Simulation summary

Compound & Space group & Theory & Hole effective mass m_h* harmonically averaged over directions [m_0] & Voigt–Reuss–Hill shear modulus [GPa] & E_VRH [GPa] & Single-crystal elastic constant C11 [GPa] & Single-crystal elastic constant C12 [GPa] \\
\hline
LaRhH6 & R-3m & PBEsol & 0.388 & 48.01 & 117.8 & 153.5 & 40.31 \\